First-principles data

## ScIn₂Al₂N₅ (Cm)
GGA-PBEsol results
computed largest energy gap near the Fermi level: 1.952 eV
computed energy separation between the highest filled and lowest empty states: 1.952 eV

## Cu₂SiTe₃ (Cm)
AM05 results
DOS within ~0.4 eV of E_F: 0.176 states/eV per atom